DFT results

YHfNi2 (Amm2), (110) surface, no spin by r2SCAN meta-GGA → WF 3.1 eV
Sr2CaO3 (P-3m1) by r²SCAN+rVV10 → mass density 4.60 g/cc, energy above the convex hull of competing phases 24 meV/atom, E_coh 5.54 eV/atom
Na3C2As (R-3m) by DFT (PBEsol) → enthalpy of formation -0.2 eV/atom
Sc2W3O12 (Ia-3d) by r2SCAN meta-GGA → bulk modulus B_0 43 GPa
NH4In4I5 (P-4) by r2SCAN meta-GGA → mean atomic volume 28 A^3/atom
Ba2PdH4 (P2_1/c), (111) slab by r²SCAN+rVV10 → specific surface energy 0.6 J/m^2
Ba2CaMoO6 (I4/m), (001) slab by r²SCAN+rVV10 → specific surface energy 1.2 J/m^2
double perovskite Cs2NaLuCl6 by r²SCAN+rVV10 → calculated direct gap E_g^dir 5.94 eV
beta-MoO3 (P21/c), (102) surface by r2SCAN meta-GGA → specific surface energy 0.3 J/m^2
antifluorite Mg2Ge (Fm-3m) by r2SCAN meta-GGA → enthalpy of formation -0.4 eV/atom; vs expt.: formation enthalpy = -115 kJ/mol (298 K, derived from thermodynamic data)
CsPt3In4Ga2 (P3m1) by r²SCAN+rVV10 → mean atomic volume 24 A^3/atom
Hf5PbSnB8 (P3m1), (0001) surface by r2SCAN meta-GGA → specific surface energy 0.3 J/m^2
CaSc2Zr10C8O8 (R-3m) by r2SCAN meta-GGA → mean atomic volume 14 A^3/atom
B9C2N9 (Cm), scheme: MBD, parts: layers by HSE06+TS (on r²SCAN+rVV10's structures) → HSE06+TS exfoliation energy 32.9 meV Å⁻²
ZnSiP2 (Pna2_1) by the study of doping limits (r²SCAN, against HSE06's band edges) → p-type doping limit above the VBM -0.05 eV, depth of the n-type pinning level below the bottom of the conduction band 0.16 eV, larger of the doping-limit offsets E_C − E_lim(n) and E_lim(p) − E_V 0.16 eV
ordered Ba0.5Sr0.5O2 (C2/m) by r²SCAN+rVV10 → mean atomic volume 15 A^3/atom